| Formula | Symmetry | Case | Functional | Result |
|---|---|---|---|---|
| η-Fe5Si3 | - | - | a learned potential, on slabs that it relaxed and DFT didn't | mean surface energy of the equilibrium shape, from slabs that a learned potential relaxed and DFT didn't 2.45 J/m²; share of the equilibrium shape on its main form of face, from slabs that a learned potential relaxed and DFT didn't 20 %; flatness of the equilibrium shape, from slabs that a learned potential relaxed and DFT didn't 1.15; elongation of the equilibrium shape, from slabs that a learned potential relaxed and DFT didn't 1; sphericity of the equilibrium shape, from slabs that a learned potential relaxed and DFT didn't 0.98 |
| ScHf3Si4 | Pm | - | a learned potential, on slabs that it relaxed and DFT didn't | mean surface energy of the equilibrium shape, from slabs that a learned potential relaxed and DFT didn't 1.94 J/m²; share of the equilibrium shape on its main form of face, from slabs that a learned potential relaxed and DFT didn't 32.5 %; flatness of the equilibrium shape, from slabs that a learned potential relaxed and DFT didn't 1.09; elongation of the equilibrium shape, from slabs that a learned potential relaxed and DFT didn't 1.07; sphericity of the equilibrium shape, from slabs that a learned potential relaxed and DFT didn't 0.93 |
| Au3F8 | P2_1/c | - | a learned potential, on slabs that it relaxed and DFT didn't | mean surface energy of the equilibrium shape, from slabs that a learned potential relaxed and DFT didn't 0.25 J/m²; share of the equilibrium shape on its main form of face, from slabs that a learned potential relaxed and DFT didn't 45 %; flatness of the equilibrium shape, from slabs that a learned potential relaxed and DFT didn't 2.2; elongation of the equilibrium shape, from slabs that a learned potential relaxed and DFT didn't 1.09; sphericity of the equilibrium shape, from slabs that a learned potential relaxed and DFT didn't 0.79 |
| LaY2Co | Pnma | - | a learned potential, on slabs that it relaxed and DFT didn't | mean surface energy of the equilibrium shape, from slabs that a learned potential relaxed and DFT didn't 1.14 J/m²; share of the equilibrium shape on its main form of face, from slabs that a learned potential relaxed and DFT didn't 16 %; flatness of the equilibrium shape, from slabs that a learned potential relaxed and DFT didn't 1.032; elongation of the equilibrium shape, from slabs that a learned potential relaxed and DFT didn't 1.01; sphericity of the equilibrium shape, from slabs that a learned potential relaxed and DFT didn't 0.98 |
| scheelite gadolinium arsenate | - | - | a learned potential, on slabs that it relaxed and DFT didn't | mean surface energy of the equilibrium shape, from slabs that a learned potential relaxed and DFT didn't 1.32 J/m²; share of the equilibrium shape on its main form of face, from slabs that a learned potential relaxed and DFT didn't 43 %; flatness of the equilibrium shape, from slabs that a learned potential relaxed and DFT didn't 1.28; elongation of the equilibrium shape, from slabs that a learned potential relaxed and DFT didn't 1; sphericity of the equilibrium shape, from slabs that a learned potential relaxed and DFT didn't 0.922 |
| InGa3N4 | Cm | - | a learned potential, on slabs that it relaxed and DFT didn't | mean surface energy of the equilibrium shape, from slabs that a learned potential relaxed and DFT didn't 2.10 J/m²; share of the equilibrium shape on its main form of face, from slabs that a learned potential relaxed and DFT didn't 29 %; flatness of the equilibrium shape, from slabs that a learned potential relaxed and DFT didn't 1.06; elongation of the equilibrium shape, from slabs that a learned potential relaxed and DFT didn't 1.28; sphericity of the equilibrium shape, from slabs that a learned potential relaxed and DFT didn't 0.92 |
| Hg4MnIn2Te8 | I-4m2 | - | a learned potential, on slabs that it relaxed and DFT didn't | mean surface energy of the equilibrium shape, from slabs that a learned potential relaxed and DFT didn't 0.34 J/m²; share of the equilibrium shape on its main form of face, from slabs that a learned potential relaxed and DFT didn't 45 %; flatness of the equilibrium shape, from slabs that a learned potential relaxed and DFT didn't 1.07; elongation of the equilibrium shape, from slabs that a learned potential relaxed and DFT didn't 1; sphericity of the equilibrium shape, from slabs that a learned potential relaxed and DFT didn't 0.92 |
| beta-magnesium molybdate | - | - | a learned potential, on slabs that it relaxed and DFT didn't | mean surface energy of the equilibrium shape, from slabs that a learned potential relaxed and DFT didn't 0.44 J/m²; share of the equilibrium shape on its main form of face, from slabs that a learned potential relaxed and DFT didn't 70 %; flatness of the equilibrium shape, from slabs that a learned potential relaxed and DFT didn't 1.02; elongation of the equilibrium shape, from slabs that a learned potential relaxed and DFT didn't 1.55; sphericity of the equilibrium shape, from slabs that a learned potential relaxed and DFT didn't 0.802 |
| Nb5Mo | C2/m | - | a learned potential, on slabs that it relaxed and DFT didn't | mean surface energy of the equilibrium shape, from slabs that a learned potential relaxed and DFT didn't 2.76 J/m²; share of the equilibrium shape on its main form of face, from slabs that a learned potential relaxed and DFT didn't 21.6 %; flatness of the equilibrium shape, from slabs that a learned potential relaxed and DFT didn't 1; elongation of the equilibrium shape, from slabs that a learned potential relaxed and DFT didn't 1; sphericity of the equilibrium shape, from slabs that a learned potential relaxed and DFT didn't 0.96 |
| BaZn(SeO3)2 | P21/c | - | a learned potential, on slabs that it relaxed and DFT didn't | mean surface energy of the equilibrium shape, from slabs that a learned potential relaxed and DFT didn't 0.39 J/m²; share of the equilibrium shape on its main form of face, from slabs that a learned potential relaxed and DFT didn't 51 %; flatness of the equilibrium shape, from slabs that a learned potential relaxed and DFT didn't 1.04; elongation of the equilibrium shape, from slabs that a learned potential relaxed and DFT didn't 1.7; sphericity of the equilibrium shape, from slabs that a learned potential relaxed and DFT didn't 0.846 |
| CsCu2In9 | P6/mmm | face: (0 0 1) | a learned potential, on slabs that it relaxed and DFT didn't | mean surface energy of the equilibrium shape, from slabs that a learned potential relaxed and DFT didn't 0.54 J/m²; share of the equilibrium shape on its main form of face, from slabs that a learned potential relaxed and DFT didn't 43 %; flatness of the equilibrium shape, from slabs that a learned potential relaxed and DFT didn't 1; elongation of the equilibrium shape, from slabs that a learned potential relaxed and DFT didn't 1.15; sphericity of the equilibrium shape, from slabs that a learned potential relaxed and DFT didn't 0.95; share of the equilibrium shape on {001}, from slabs that a learned potential relaxed and DFT didn't 7.7 % |
| ZnCN2 | I-42d | - | a learned potential, on slabs that it relaxed and DFT didn't | mean surface energy of the equilibrium shape, from slabs that a learned potential relaxed and DFT didn't 0.63 J/m²; share of the equilibrium shape on its main form of face, from slabs that a learned potential relaxed and DFT didn't 72 %; flatness of the equilibrium shape, from slabs that a learned potential relaxed and DFT didn't 1; elongation of the equilibrium shape, from slabs that a learned potential relaxed and DFT didn't 2.156; sphericity of the equilibrium shape, from slabs that a learned potential relaxed and DFT didn't 0.81 |
| monoclinic barium bismuthate | C2/m | - | a learned potential, on slabs that it relaxed and DFT didn't | mean surface energy of the equilibrium shape, from slabs that a learned potential relaxed and DFT didn't 0.77 J/m²; share of the equilibrium shape on its main form of face, from slabs that a learned potential relaxed and DFT didn't 25 %; flatness of the equilibrium shape, from slabs that a learned potential relaxed and DFT didn't 1.06; elongation of the equilibrium shape, from slabs that a learned potential relaxed and DFT didn't 1.048; sphericity of the equilibrium shape, from slabs that a learned potential relaxed and DFT didn't 0.95 |
| Ta4GaC3 | P6_3/mmc | - | a learned potential, on slabs that it relaxed and DFT didn't | mean surface energy of the equilibrium shape, from slabs that a learned potential relaxed and DFT didn't 2.74 J/m²; share of the equilibrium shape on its main form of face, from slabs that a learned potential relaxed and DFT didn't 41 %; flatness of the equilibrium shape, from slabs that a learned potential relaxed and DFT didn't 1; elongation of the equilibrium shape, from slabs that a learned potential relaxed and DFT didn't 1.07; sphericity of the equilibrium shape, from slabs that a learned potential relaxed and DFT didn't 0.93 |
| Ga2GeTe | P-4m2 | - | a learned potential, on slabs that it relaxed and DFT didn't | mean surface energy of the equilibrium shape, from slabs that a learned potential relaxed and DFT didn't 0.78 J/m²; share of the equilibrium shape on its main form of face, from slabs that a learned potential relaxed and DFT didn't 58 %; flatness of the equilibrium shape, from slabs that a learned potential relaxed and DFT didn't 1.147; elongation of the equilibrium shape, from slabs that a learned potential relaxed and DFT didn't 1; sphericity of the equilibrium shape, from slabs that a learned potential relaxed and DFT didn't 0.94 |
| BiCuSe | Pnma | - | a learned potential, on slabs that it relaxed and DFT didn't | mean surface energy of the equilibrium shape, from slabs that a learned potential relaxed and DFT didn't 0.48 J/m²; share of the equilibrium shape on its main form of face, from slabs that a learned potential relaxed and DFT didn't 15 %; flatness of the equilibrium shape, from slabs that a learned potential relaxed and DFT didn't 1.106; elongation of the equilibrium shape, from slabs that a learned potential relaxed and DFT didn't 1.07; sphericity of the equilibrium shape, from slabs that a learned potential relaxed and DFT didn't 0.97 |